Calculated properties

compound; space group; case; theory; remark; result
bixbyite In2O3; -; gold-on-indium substitution, S6-symmetric In site, charge +2, no free-carrier scattering, 1e20 defects/cm³; PBEsol (partly with r²SCAN force constants) + T-matrix and Boltzmann transport; the same calculation in r2SCAN missed its lab check on dopants that give free carriers; "average mass-only phonon-defect scattering rate at 0.5 THz 0.0090 ns⁻¹; average mass-only phonon-defect scattering rate at 1 THz 0.17 ns⁻¹; average mass-only phonon-defect scattering rate at 1.5 THz 1.2 ns⁻¹; average mass-only phonon-defect scattering rate at 2 THz 7.2 ns⁻¹; average mass-only phonon-defect scattering rate at 3 THz 30 ns⁻¹; average mass-only phonon-defect scattering rate at 4 THz 27 ns⁻¹"
w-GaN:Sc with Sc at 50% of cation sites; -; (0001) film at +2% biaxial strain, one quasi-random Ga24Sc24N48 cell; DFT (LDA); the same calculation in r2SCAN+rVV10 missed its lab check; "εxx^∞ (x ⊥ c) 6.54; high-frequency dielectric constant parallel to the c axis 6.91"
elementary step CH3CH(CH3)NCCH2* + * → CH3C(CH3)NCCH2* + H* on NiSi2(111) with Si termination; -; -; RPBE//rev-vdW-DF2; -; "activation barrier relative to the adsorbed reactant 1.00 eV; transition-state level on the energy profile, with the gas-phase reactant as zero 0.08 eV"
methylated amorphous SiO2 with 2.8 Si-CH3/nm² and 1.4 OH/nm² (model of SiOCH); -; imidazole adsorbed, 1.45 nm² cell; optB88-vdW//r²SCAN+rVV10; "not checked against measurements; one patch of a glass that a learned potential made; the slab may have a lower form"; energy change on adsorption of the intact molecule (negative if bound) -1.20 eV
monoclinic (P21/c) HfO2 with Mg on 3.12% of the cation sites and compensating vacancies on 1.56% of the O sites; -; clamped to the polar phase's (001) plane at +3% biaxial strain, in its own lowest orientation, one quasi-random Hf31MgO63 cell; DFT-r2SCAN; not checked against measurements; "minimum pseudocubic lattice parameter 5.091 Å; intermediate pseudocubic lattice constant 5.178 Å; longest pseudocubic lattice parameter 5.396 Å"
the gas-phase silylation Ga(CH3)3 + SiHCl3 → Ga(SiCl3)(CH3)2 + CH4; -; -; CCSD(T)//ωB97X-D3(BJ); not checked against measurements; heat of reaction ΔH at 298 K -33.0 kJ/mol
cubic SrTiO3; -; cobalt-on-titanium substitution; DFT-HSE06; "less sure for a partly filled d or f shell; a charge may not be stable; the carriers may be the host's own; the host's gap is unsure; this method missed its lab check"; "(+3/+2) thermodynamic transition level above the valence band edge 0.44 eV; (+3/+2) thermodynamic transition level below the conduction band edge 2.89 eV"
4H-SiC; P63mc; Ni on Si's site, in its lowest form at each charge; DD-r²SCAN; not checked against measurements; "lowest eigenvalue of the elastic dipole tensor in charge state -1, with the Fermi level at the VBM (positive for lattice expansion) 3.0 eV; intermediate principal value of the elastic dipole tensor (positive = expansive) for charge state -1, Fermi level at the VBM 3.0 eV; maximum eigenvalue of the elastic dipole tensor Pij for q = -1 and EF = E_VBM (positive = expansive) 7.5 eV"
lone Sn atom on a substrate-free pristine InSe single layer; -; at the transition state for passing through; r²SCAN+rVV10; -; "atom-to-midplane distance of the sheet 0.68 Å; Bader charge of Sn 0.21 e; m_Hirshfeld(Sn) 0.00 Bohr magnetons; N↑ − N↓ 0 Bohr magnetons; closest Sn–Se distance 2.55 Å; closest Sn–In distance 2.81 Å"
tetragonal Ni12P5; -; r2SCAN structure; r²SCAN + Boltzmann transport with a constant mean free path; "this method missed its lab check; the bands' parts of the mean Hall coefficient nearly cancel, so unequal scattering could change even its sign"; "initial slope dρ_H/dB of the ordinary Hall resistivity for B ∥ a at 295 K (negative if electron-like) 0.451 ×10⁻¹⁰ m³/C; weak-field ordinary Hall constant at 295 K for a c-axis field (positive if hole-like) 0.265 ×10⁻¹⁰ m³/C; direction-averaged initial slope dρ_H/dB of the ordinary Hall resistivity at 295 K (negative if electron-like) 0.389 ×10⁻¹⁰ m³/C"
gas-phase reaction ZnH(NEt2) → ZnH(NHEt) + C2H4; -; -; PBE0-D3(BJ); -; "imaginary frequency of the transition state (absolute value) 977 cm⁻¹; r‡(C···H), breaking 1.715 Å; r‡(N···C), breaking 1.547 Å; TS N-H bond distance (bond being made) 1.145 Å"
reaction H2* → 2 H* on Al/Sc-terminated Al3Sc(111) precovered with 10.3 H per nm²; -; 1.16 nm² cell; optB88-vdW//rev-vdW-DF2; not checked against measurements; ΔE_rxn (species adsorbed separately) -0.15 eV
AlN(10-10) clean surface; -; reaction GaCl(g) → GaCl* (adsorption of a growth species), 1.23 nm² cell; HSE06-D3(BJ)//r²SCAN+rVV10; not checked against measurements; adsorbate binding energy Eb (negative if bound) -2.84 eV
wurtzite GaN; -; manganese-on-gallium substitution adjacent to a gallium vacancy, net spin 1 μB at charge +2 and 2 μB at charge +1; DFT-HSE06; "the spin is unsure; may be a broken-symmetry spin state; the carrier changes its orbital on the way; such barriers missed their lab check, and real ones can be far lower"; "Marcus electron-capture barrier, q = +2 1.65 eV; ΔEb for hole capture, q = +1 (classical, from potential energy curves along the configuration coordinate) 0.00 eV; Marcus barrier for valence-band hole capture by the +1 charge state 0.00 eV"
bare Ag(111) surface; -; ordered monolayer of the phosphonic acid C8H19O3P (R-PO(OH)2 → RPO3H* + ½ H2, R = octyl), 4.63 molecules per nm², 1 per cell; rev-vdW-DF2; "this kind of calculation missed its lab check; such tilts were far too large"; tilt angle of the tails relative to the surface normal 38 °
dissociative attachment of a free electron to an isolated InO molecule producing In and O⁻; -; -; r²SCAN-D4//ωB97X-D3(BJ); not checked against measurements; 0 K thermochemical limit for the reaction 1.99 eV
Cu(111) with one Cu atom 2.1 Å below the surface replaced by In; -; -; RPBE on rescaled rev-vdW-DF2 geometries; the same calculation in rev-vdW-DF2 missed its lab check on pure metals; "substitution energy E_sub with InH3 gas minus 3/2 H2 as the In reservoir and solid Cu as the Cu reservoir -1.24 eV; E_segr from a like site at 4.1 Å depth to this site (negative if exothermic) 0.05 eV"
benzaldehyde adsorbed on bare W(110); -; coverage 0.88 per nm², intact; vdW-DF2; -; shortest bond from adsorbate O to surface W 2.03 Å
polar orthorhombic (Pca21) ZrO2 with Sc on 6.25% of the cation sites and compensating vacancies on 1.56% of the O sites; -; (001) film at 0% biaxial strain, one quasi-random Zr30Sc2O63 cell; DFT-r2SCAN; not checked against measurements; computed band gap (counting any defect levels) 3.86 eV
Se-doped InAs (F-43m, 6.6×10²⁰ cm⁻³, 3.7% of As sites substituted); -; periodic array of neutral dopants, at the undoped r2SCAN+rVV10 lattice; DFT-r2SCAN; not checked against measurements; difference in Fermi level depth in the conduction band (with SOC minus without, undoped host, rigid bands, equal electron count) -0.002 eV
Co(tmeda)(CH3)Cl adsorbed on Co(0001); -; tmeda: tetramethylethylenediamine; RPBE//rev-vdW-DF2; "the same calculation in rev-vdW-DF2 missed its lab check; some starts fell apart, so it may be short-lived"; energy of formation from Co(s), CH4(g), NH3(g), HCl(g) and H2(g) 9.12 eV
the gas-phase dissociative ionization e⁻ + EtNH2 → CH2NH2⁺ + CH3 + 2 e⁻; -; parent molecule: ethylamine; CCSD(T)//ωB97X-D3(BJ); -; 0 K thermochemical limit for the reaction 9.70 eV
adlayer of TiCp on Al-terminated γ-TiAl(110); -; 1.83 nm² cell; rev-vdW-DF2; not checked against measurements; mean formation energy per adsorbate at 2.7 per nm², against Ti(s), CH4(g) and H2(g) 3.84 eV
AlCl3/GaSb(110), clean surface; -; coverage 0.63 per nm², intact; RPBE-D3//r²SCAN+rVV10; the same calculation in r2SCAN+rVV10 missed its lab check; adsorption energy per half Al2Cl6 molecule consumed, free Al2Cl6 as reference -1.01 eV